Calculated properties

1. a-SiO₂ with an OH site density of 4.1 sites/nm², reaction O-H* + Mo(cht)(CO)3 → O-Mo(CO)3(cht·H)* (Mo(cht)(CO)3 = tricarbonyl(cycloheptatriene)molybdenum) at a full inhibitor layer of trimethoxy(propyl)silane (bound by Si(nPr)(OMe)3 + H* → SiC5H13O2* + CH4O; 2.8 per nm²), less one molecule per cell,, 1.45 nm² supercell: r2SCAN+rVV10 (remark: an unconfirmed saddle; one patch of a glass that a learned potential made; the slab has a lower form) transition-state H–C distance (reacting atoms) 1.23 Å, transition-state Mo–O distance (reacting atoms) 3.33 Å, transition-state O–H distance (reacting atoms) 1.57 Å, transition-state Mo–C distance (reacting atoms) 2.44 Å
2. amorphous InGaZnO₄ generated with a cooling rate of 270 K/ps, O atom (bonded to 1 In and 2 Ga; 3.21 Å from the defect) at an O vacancy holding one H (charge +1; as H on metal; the missing O was bonded to 2 In, 1 Ga and 1 Zn; nearest metals Ga at 1.8 Å, In at 2.2 Å, In at 2.3 Å, Zn at 2.4 Å and In at 3.6 Å): LAK on r2SCAN geometries (remark: such values missed their lab check; a learned potential made the glass) ¹⁷O quadrupole coupling C_Q (eQV_zz/h) 4.47 MHz